Computed values

Within PET-OMat-S (machine-learned potential), Zr2WSi2 (space group P4/mbm) (remark: without LO-TO splitting) is found to have a maximum zone-center phonon frequency (no LO-TO splitting) of 435 1/cm.